## ErAgTe2 (erbium silver telluride) (space group P-42_1m)
HSE results
net spin moment: 0.75 Bohr magnetons per atom

## intermetallic Co5Al7 (space group Amm2)
MACE-MPA-0 (machine-learned potential) results
remark: without LO-TO splitting
maximum zone-center phonon frequency (no LO-TO splitting): 350 cm^-1

## CaLaN (calcium lanthanum nitride) (space group P4/nmm)
SG4 results
remark: without LO-TO splitting
maximum zone-center phonon frequency (no LO-TO splitting): 400 cm^-1

## Y2NiAl4Ge2 (space group I4/mmm)
r²SCAN results
DOS within ~0.2 eV of EF: 0.323 states/eV per atom